First-principles data

## Rh3Sn (space group I4/mmm, #139), (100) facet, 7.9 Å film
r2SCAN+rVV10 results
electron work function: 4.78 eV